Simulation summary

Crystal; System; Method; Remark; Result
Ni(111) surface covered with Me-amd ligands; 1.32 nm² cell, Me-amd: N,N'-dimethylacetamidinate; rev-vdW-DF2; not checked against measurements; "mean formation energy per adsorbate (0.8 per nm², against CH4(g), NH3(g) and H2(g)) 3.12 eV; mean formation energy per adsorbate (1.5 per nm², against CH4(g), NH3(g) and H2(g)) 3.19 eV; mean formation energy per adsorbate (2.3 per nm², against CH4(g), NH3(g) and H2(g)) 3.25 eV; mean formation energy per adsorbate (3.0 per nm², against CH4(g), NH3(g) and H2(g)) 3.28 eV; mean formation energy per adsorbate (3.8 per nm², against CH4(g), NH3(g) and H2(g)) 3.58 eV"
adsorbed layer of C atoms on Rh(111); simulation cell of 1.01 nm² in the surface plane; rev-vdW-DF2; -; mean formation energy per adsorbate (11.9 per nm², against CH4(g) and H2(g)) 2.48 eV